Within PBE, Cu3K3As2 (R-3m) (biaxially strained by -3% in the (0001) plane) is found to have an electron effective mass of 0.33 m_e.
PbSi5C6 (Cm) was studied in PET-OMAD-S+D3(BJ) (machine-learned potential), where its bulk modulus equals 196 GPa.
In experiments on SnO2 (tetragonal, P42/mnm), the density is 7 g/cm³. Within r2SCAN, SnO2 (P6_222) is found to have a density of 3.651 g/cm³, a mean distance to the nearest neighbour of 1.928 Å, a lattice constant a of 5.998 Å, a lattice constant c of 6.600 Å and a mean distance from the Sn site to its 4 nearest neighbours of 1.928 Å.
Within PET-OMAD-S (machine-learned potential), B2NP (P-6m2) (remark: doubtful: it includes the strain energy of another functional's geometry) is found to have a formation energy of 0.15 eV/atom.